Computed values

Mo (Im$\bar{3}$m, No. 229), randomly distributed substitutional Ir on Mo sites, 12.0 defects per 100 lattice sites by PBEsol -> closest Ir···Ir contact 2.65 Å, shortest Ir–Mo distance 2.52 Å, closest Mo···Mo contact 2.54 Å